Crystal	Space group	Method	Net moment [μB/atom]
LuTlS2	R-3m	HSE06+D3	0.00
GaNiLi2	F-43m	r2SCAN meta-GGA	0.00
Fe2Bi2Sr3O9	Imm2	r2SCAN+U	0.00
TlTe	I4/mcm	r2SCAN+rVV10	0.00
SnMnTiSb	P3m1	r2SCAN+rVV10	0.97
GaSe6Br3	C2/m	r2SCAN+D4	0.00
Y3O4Br	Cmcm	HSE06 hybrid DFT	0.00
Cr2HgO4	Fd-3m	r2SCAN meta-GGA	0.86
YCsS2	R-3m	r2SCAN+rVV10	0.00
Ag3Sb	I41/amd	r2SCAN meta-GGA	0.00
Tl5KS3	C2/m	r2SCAN+rVV10	0.00
IrRhYSi2	P4/nmm	r2SCAN meta-GGA	0.00
TcVB2	I41md	r2SCAN meta-GGA	0.00
CsIrS2	R3m	r2SCAN meta-GGA	0.00
Ir3YB2	P6/mmm	DFT (PBE)	0.00
Th2S3-type Ti2O3	Pnma	r2SCAN meta-GGA	0.00